Calculated properties

formula; space group; functional; result
lanthanum carbide LaC; I-43m, #217; DFT-r2SCAN; theoretical band gap 0.00 eV
zirconium gold carbide Zr₂AuC; P6₃/mmc, #194; PET-OMAD-S (machine-learned potential); "shear modulus (Hill average) 48.79 GPa; Young's modulus (Hill average) 130.8 GPa; elastic constant C11 205.4 GPa; elastic constant C12 87.28 GPa; elastic constant C13 106.7 GPa; elastic constant C33 220.1 GPa"